| Compound | Space group | System | Theory | Remark | Result |
|---|---|---|---|---|---|
| SiO2 on polar GaN surfaces | - | N atom (bonded to 4 Ga at 1.90 to 2.01 Å; 5.2 Å from the defect's centre; 0.7 Å into the GaN from the interface at the N face (000-1) of GaN) at an N vacancy (charge -1; 5.9 Å into the GaN from the interface at the N face (000-1) of GaN) in a stack | HSE06 ΔSCF | atoms' shifts narrowly missed their lab check; one small model of the interface | change in the same atom's N 1s binding energy on introducing the defect -0.35 eV |
| the gas-phase dissociative electron attachment e⁻ + Ru(CO)(CNMe) → Ru(CNMe)⁻ + CO | - | CNMe: methyl isocyanide | CCSD(T)//ωB97X-D3(BJ) | not checked against measurements; some of this molecule's thresholds have a large triples correction; a ground state's spin is unsure; spin-contaminated | 0 K thermochemical threshold energy 0.98 eV |
| amorphous Si3N4 (NH2: 4.3 nm⁻², NH: 4.3 nm⁻²) | - | surface Si atom (bonded to 4 N; 3.6 Å below the adsorbate-free surface's top heavy atom) beside intact adsorbed Mo(NMe2)4, coverage 0.86 × 10¹⁴ cm⁻² | PBEsol ΔSCF on r2SCAN+rVV10 geometries | its lab check passed, but had no case like this; one small patch, and a learned potential made the glass; the surface is metastable, as it has a lower form; partly dissociated, with a bond stretched by over 18%; a bond of the surface opens | Si 2p3/2 XPS peak position on a binding-energy scale zeroed at the adsorbate-free surface's vacuum level and calibrated with one measured line 105.21 eV; XPS chemical shift of Si 2p3/2 from the substrate component 0.10 eV |
| Al-substituted rutile TiO2 (8-f.u. supercell, 2 Al_Ti, 1 oxygen vacancy) | - | lowest arrangement found, (110) film strained 50% of the way to the lattice of SnO2, space group P1, the ideal rutile cell's axes a ≤ b | PBEsol | the same calculation in PBEsol on the r2SCAN+rVV10 structure missed its lab check; its symmetry isn't settled | electronic dielectric constant along a 5.66; ε∞ (E ∥ b) 5.67; ε∞ (E ∥ c) 6.00 |
| clean Ru(0001) | - | reaction Ru(EtCp)2 → C14H17Ru* + H* (by C-H scission; Ru(EtCp)2 = bis(ethylcyclopentadienyl)ruthenium) at a full inhibitor layer of 1-hexyne (bound by BuCCH → C6H9* + ½ H2; 6.3 per nm²), at a gas pressure of 10 Pa, in a 1.57 nm² simulation cell | transition-state theory on rev-vdW-DF2//r2SCAN+rVV10 | not checked against measurements; a surface atom is drawn up, over an unknown barrier; from a constrained structure, not a true saddle; with estimated vibrations | Arrhenius activation energy Ea with the adsorbed state as initial state, T = 250 °C 5.33 eV; decadic logarithm of the rate coefficient in s⁻¹ for reaction out of the adsorbed state at 250 °C -38.5; log10 of the reactive sticking probability at 250 °C -52.7 |
| a-HfO2 functionalized with OH at 6.7 groups/nm² | - | Hf atom (bonded to 4 F, and to 3 O of the surface) of intact adsorbed HfF4, coverage 0.84 × 10¹⁴ cm⁻² | PBEsol ΔSCF on r2SCAN+rVV10 geometries | its lab check passed, but had no case like this; one small patch, and a learned potential made the glass; less sure for a transition metal in a compound | XPS chemical shift of Hf 4f7/2 from the substrate component 1.34 eV |
| α-quartz SiO2 | P3_221 | K interstitial, N↑ − N↓ equivalent to 0 μB at q = +1 and 1 μB at q = 0 | HISS | one charge is never the lowest (negative U); this method missed its lab check | trap level Et − Ev (1+/0) 8.38 eV; trap depth Ec − Et (1+/0) 0.60 eV |
| a-In-Zn-O (cation ratio In:Zn = 5:1) | - | O atom (bonded to 3 In and 1 Zn; 2.45 Å from the defect) at an O vacancy (charge +2; the missing O was bonded to 4 In and 1 Zn; nearest metals Zn at 2.2 Å, In at 2.5 Å, In at 2.6 Å, In at 2.7 Å and In at 2.8 Å) | r²SCAN | not checked against measurements; a learned potential made the glass; without the cell's charged background, about 0.2 eV higher per unit of positive charge; with the core hole its sign may differ | O 1s binding energy shift without final-state effects, relative to the O average in the defect-free film 0.18 eV; O 1s binding energy shift in the initial-state approximation, relative to the same atom without the defect 0.53 eV |
| benzene adsorbed on fluorinated α-Al2O3(0001), with 15.3 bridging F per nm² | - | coverage 0.73 per nm², intact | r2SCAN+rVV10 | - | E_def,surf 0.01 eV; adsorbate deformation energy 0.00 eV; interaction energy of adsorbate and substrate frozen in their adsorbed geometries -0.39 eV; Ec^nl contribution to E_ads -0.29 eV |
| gas-phase SiCl(NCO) fragmentation yielding SiCl and NCO | - | - | CCSD(T)//ωB97X-D3(BJ) | not checked against measurements | BDE at 0 K 4.72 eV |
| isolated slab with 3 metal-atom layers built from bulk non-polar Pbcn Hf0.5Zr0.5O2 in the (110) orientation | - | indices in the a, b, c = 5.0, 5.7, 5.2 Å setting, Hf/Zr alternating plane by plane, adsorbate-free | r2SCAN+rVV10 | this method missed its lab check | bulk-referenced out-of-plane strain between cation planes 1 and 2 (labeled from the surface, two-face average) -0.7 % |
| w-AlN | - | C atom occupying an Al lattice site, charge 0, spin 1/2, about Cs symmetry, nucleus: Al with 4 N at 1.87 to 2.00 Å, 3.08 Å from the atom with the most spin, mean of 2 alike | HSE06 | the sign means little, as η is near 1 | e²qQ/h of ²⁷Al 5.35 MHz; EFG asymmetry parameter η 0.92 |
| O_i defect in amorphous In-Ga-Zn oxide, cation ratio In:Ga:Zn = 10:1:1 | - | at a site where it rests at charge 0 as a peroxide ion, with O bonded to Ga at 1.86 Å, In at 2.40 Å, and O bonded to Zn at 2.19 Å, In at 2.20 Å, In at 2.22 Å | DD-PBE0 | a learned potential made the glass; not checked against measurements, and a related check on crystals missed; one site in one model | trap depth Ec − Et (0/2-) 1.22 eV; trap level Et − Ev (0/2-) 1.70 eV |
| gaseous SnCp2 | - | - | PBE0-D3(BJ) | - | shortest centre–ligand Sn–C bond length 2.527 angstrom; largest Sn-C separation between central Sn and a ligand C 2.873 angstrom; q_IAO of the central Sn 0.76 e; Bader charge of the central Sn atom 1.02 e |
| 4H-SiC | - | W interstitial, polytype 4H, defect charge +1, total spin 1/2, point group close to C3v | DD-PBE0 on HSE06 geometries | - | combined contribution of all carbon atoms to the net spin magnetisation 0.30 electrons; combined contribution of all silicon atoms to the net spin magnetisation 0.19 electrons; combined contribution of all tungsten atoms to the net spin magnetisation 0.51 electrons |
| Si3Ge (P-4m2) with Ga on 12.5% of the Ge sites (1.5×10²¹ cm⁻³) | - | ordered alloy, periodic array of neutral dopants, at the undoped r2SCAN lattice, no spin-orbit coupling | LAK on r2SCAN geometries | not checked against measurements | EV − EF (undoped host with the same number of holes in jellium) 0.420 eV |